* trigonal NaTlAg2Te2 (P-3m1, trigonal), lattice fixed to that of NaTlAu2Te2: HSE calculated direct band gap 1.090 eV
* orthorhombic Y2Sc2As3S (Cmmm, orthorhombic): PET-OMAD-S (machine-learned potential) atomic volume 21 Å³/atom
* trigonal Pt3Ag2Cu (P-3m1, trigonal), uniaxially strained by +2% along [11-20], zero transverse strain: PET-MAD-S 1.6 (machine-learned potential) strain-induced change in total energy 5.198 meV atom⁻¹, applied uniaxial stress (σ > 0 for tension) 5.271 GPa
* Hg3Cu (I4/mmm): r2SCAN+SOC (remark: doubtful) average v_F 10.17 10⁵ m/s
* orthorhombic Ba4Pt2ZnCuSb4 (Imm2, orthorhombic): r²SCAN a 4.625 angstrom, b lattice parameter 19.57 angstrom, unit-cell edge length c 7.978 angstrom, calculated density 7.154 g/cm³, nearest-neighbor distance averaged over all atoms 2.929 angstrom, minimum first-shell distance around Sb 2.626 angstrom
* AgAuInBS4 (I-4): r²SCAN heat of formation -0.4 eV atom⁻¹
* Ba2ScAgO4 (P4/mmm): MACE-MPA-0+D3(BJ) (machine-learned potential) atomic volume 18 Å³/atom
* orthorhombic Mo2RuNi (Pmm2, orthorhombic): GGA-PBEsol relative energy E_rel (reference: P4/mmm structure) 46.88 meV atom⁻¹, Poisson's ratio from the Hill-averaged bulk and shear moduli 0.330, isotropic aggregate V_P 6.298 km s⁻¹, isotropic aggregate V_S 3.170 km s⁻¹, θ_D from elastic constants 443.5 K
* cubic La3GaO (Pm-3m, cubic): r2SCAN+SOC atomic volume 25 Å³/atom
* Co2NiPt3Cu6 (C2/m): r2SCAN+rVV10 DOS within ~0.4 eV of E_F 0.571 states/eV per atom, degree of spin polarisation around E_F -43.85 %, maximum spin magnetic moment on a single atom 2.043 Bohr magnetons
* In3Al2PAs4 (R3m): GGA-PBEsol heat of formation -0.3 eV atom⁻¹
* Lu2RuNi3 (R-3m), -2.4% biaxial strain in the (10-10) plane: r²SCAN minimum optical phonon frequency ω_min at the Γ point (imaginary modes negative) 104.1 cm⁻¹